Calculated properties

| Crystal | Symmetry | Theory | Result |
|---|---|---|---|
| Ge$_2$Sb$_2$S$_5$ | No. 164 | HSE06+SOC | intrinsic Seebeck coefficient along the a axis at 300 K -9 μV K⁻¹; intrinsic c-axis thermopower at 900 K -25 μV K⁻¹ |
| CoNi$_4$Ir$_2$ | No. 12 | r2SCAN+SOC | Co orbital moment for magnetization along [302] 0.083 μ_B; Ir orbital moment for magnetization along [302] 0.089 μ_B; Co orbital moment for magnetization along [1 0 $\bar{4}$] 0.100 μ_B; Ir orbital moment for magnetization along [1 0 $\bar{4}$] 0.107 μ_B |